At the r²SCAN level, Sc4P3 (R-3m) shows an atomic volume of 20.3 Å3/atom. According to r²SCAN, Sc2Nb4Si3C3 (C2/c) has an atomic volume of 14.4 Å3/atom. According to r2SCAN+rVV10, RbSnCl3 (Pnma) has an atomic volume of 29.0 Å3/atom. According to r²SCAN, hexagonal YNi4Ga6 (#187) has an atomic volume of 14.5 Å3/atom. According to r2SCAN+U, trigonal MgCdMnF6 (#163) has an atomic volume of 12.7 Å3/atom. According to r2SCAN+rVV10, monoclinic UBr2Cl2 (#12) has an atomic volume of 31.6 Å3/atom. At the r2SCAN+rVV10 level, rhombohedral Pb4SnPoS4 (#160) shows an atomic volume of 27.6 Å3/atom. According to r2SCAN+U, FeInNpO6 (P42nm) has an atomic volume of 12.5 Å3/atom.